HfSnGeSiO8 (space group C2) was studied in r²SCAN (remark: doubtful: it includes the strain energy of another functional's geometry), where its energy of mixing ΔE_mix (reference states: Sn2GeSiO8 and Hf2GeSiO8, both in space group C2) equals 13.47 meV atom⁻¹.